First-principles data

Calculations on anatase TiO2 with 1 Te for Ti in 8 formula units (stress-free, space group P-42m, the ideal anatase cell's axes a ≤ b) with LDA (remark: the same calculation in r2SCAN+rVV10 missed its lab check; functionals disagree on whether it's polar; the gap is narrow, which makes responses unsure) yield a soft-mode fraction of the ionic dielectric constant along a of 0.36, a soft-mode share of the b-axis lattice permittivity of 0.36 and a soft-mode fraction of the ionic dielectric constant along c of 0.26.